Calculated properties

compound, space group, case, method, remark, result
CaMg2Sb2, P-3m1, -1.5% biaxial strain in the (0001) plane, DFT (LDA), -, "energy relative to the unstrained cell 4.119 meV/atom; mean in-plane stress, positive in tension -1.667 GPa"
CdZnS₂, #115, +0.5% isotropic strain within the (110) plane, RPBE, -, "energy relative to the unstrained cell 0.282 meV/atom; mean in-plane stress, positive in tension 0.358 GPa"
BaSrTi₂O₆, #6, +1.5% uniaxial deformation along [010], rigid-ion Morse (force field), doubtful, "energy relative to the unstrained cell 1.233 meV/atom; uniaxial stress, positive in tension 2.090 GPa"
Ag₂TaNbO₆, #146, "(0001) in-plane biaxial strain of +3.6%, no out-of-plane cell relaxation", PET-MAD-S 1.6 (machine-learned potential), -, "energy relative to the unstrained cell 29.89 meV/atom; mean in-plane stress, positive in tension 9.879 GPa"
In₂Ga₂AsSb₃, #8, +1% isotropic strain within the (001) plane, DFT-r2SCAN, -, "energy relative to the unstrained cell 1.707 meV/atom; mean in-plane stress, positive in tension 0.857 GPa"
ZnCd₂WN₄, #7, "(001) in-plane biaxial strain of +1.5%, no out-of-plane cell relaxation", SevenNet-0 (machine-learned potential), -, "energy relative to the unstrained cell 4.154 meV/atom; mean in-plane stress, positive in tension 2.896 GPa"
WMoS2Te2, P3m1, +1.5% biaxial strain in the (0001) plane, PBE+D3(BJ), -, "energy relative to the unstrained cell 5.830 meV/atom; mean in-plane stress, positive in tension 3.045 GPa"
ScGaO₃, #194, -1.2% isotropic strain within the (112̄0) plane, PET-OMat-S (machine-learned potential), -, "energy relative to the unstrained cell 2.806 meV/atom; mean in-plane stress, positive in tension -3.257 GPa"
GaAlN₂, #156, -0.8% isotropic strain within the (101̄0) plane, DFT-PBE, -, "energy relative to the unstrained cell 1.726 meV/atom; mean in-plane stress, positive in tension -3.102 GPa"
CdSbS₂Br, #12, -3% uniaxial deformation along [100], DFT-PBEsol, -, "energy relative to the unstrained cell 2.975 meV/atom; uniaxial stress, positive in tension -1.314 GPa"
Ga₃AlP₂As₂, #6, -0.8% isotropic strain within the (001) plane, DFT (LDA), -, "energy relative to the unstrained cell 1.458 meV/atom; mean in-plane stress, positive in tension -1.423 GPa"
YTlBr₄, #65, "uniaxial [001] strain of +2.25%, laterally clamped", PET-OMAD-S (machine-learned potential), -, "energy relative to the unstrained cell 1.960 meV/atom; uniaxial stress, positive in tension 0.731 GPa"
In5PAs4, I-4, -1% uniaxial strain along [100], PET-MAD-S 1.6+D3(BJ) (machine-learned potential), -, "energy relative to the unstrained cell 0.368 meV/atom; uniaxial stress, positive in tension -0.458 GPa"
PbSi₂, #12, +1.6% isotropic strain within the (001) plane, PET-OMat-S (machine-learned potential), -, "energy relative to the unstrained cell 4.119 meV/atom; mean in-plane stress, positive in tension 1.540 GPa"
Zn₂Cd₂SeTe₃, #160, -2.4% isotropic strain within the (0001) plane, DFT-PBE, -, "energy relative to the unstrained cell 9.634 meV/atom; mean in-plane stress, positive in tension -2.026 GPa"
VTaGe₄, #26, +2% uniaxial deformation along [001], SevenNet-0 (machine-learned potential), -, "energy relative to the unstrained cell 1.937 meV/atom; uniaxial stress, positive in tension 1.902 GPa"